Computed values

[PBE] LaY5Nb2O14 (C2/m, monoclinic) (remark: doubtful: the cell and its end members may not have kept one structure): ΔH_mix relative to La3NbO7 (Cmcm) and Y3NbO7 (Cmcm) = -16.83 meV atom⁻¹